Computed values

## ZrBeB (space group P-6m2)
r2SCAN results
density: 5.24 g/cc
energy above the convex hull of competing phases: 19 meV per atom
total DOS at the Fermi energy: 0.35 per eV per atom

## PRhSe (space group P213, No. 198)
r2SCAN results
computed VBM–CBM gap: 1.37 eV

## PbSn7 (space group P-43m), (210) surface
r2SCAN results
surface energy per unit area: 0.63 J m-2

## langasite-type Ga5La3O14Sn(02-21) slab
r2SCAN results
surface energy per unit area: 1.26 J m-2

## CsF4Tl (space group Pbcm, No. 57), mercury substitutional on thallium
r2SCAN, against HSE06's band edges results
depth ΔE of the deepest defect level from the closer of Ec and Ev: 1.87 eV
acceptor ionisation energy (EA − EV): 2.70 eV
classical capture barrier height in the configuration coordinate diagram: 0.11 eV
acceptor PL peak energy: 0.71 eV

## CsO6Te2 (space group R-3m, No. 166)
r2SCAN results
remark: no self-trapped carrier was found
electron self-trapping energy: 0.00 eV
self-trapping energy of a metal- or metalloid-centered electron polaron: 0.00 eV

## AlCaF6Na (space group P321, No. 150)
HSE06 results
computed VBM–CBM gap: 9.58 eV

## MoN2 (space group P-6m2, No. 187), chlorine substitutional on nitrogen
the study of a defect (r2SCAN, against HSE06's band edges) results
mid-gap defect formation energy in the most favourable chemical-potential limit: 6.98 eV

## X2-Lu2SiO5 (space group C2/c)
r2SCAN results
energy to create one oxygen vacancy on a crystal facet: 5.91 eV

## AgBaGdTe3 (space group Cmcm, No. 63)
r2SCAN+rVV10 results
remark: the magnetic order is undecided
maximum atomic magnetic moment μ_max: 7.02 Bohr magnetons
saturation magnetisation μ_0M_s: 0.00 T
energy of the lowest non-ferromagnetic order relative to the ferromagnetic state: 0.0 meV per magnetic atom

## cubic GeTe (space group Fm-3m, No. 225)
HSE06 results
computed VBM–CBM gap: 0.46 eV
experiment: GeTe (amorphous): optical gap = 0.7 eV (298 K, Tauc extrapolation, optical absorption)

## AsO4PbRb (space group Pnma, No. 62)
r2SCAN results
density: 5.83 g/cc
energy above the convex hull of competing phases: -20 meV per atom
atomisation energy per atom: 4.18 eV per atom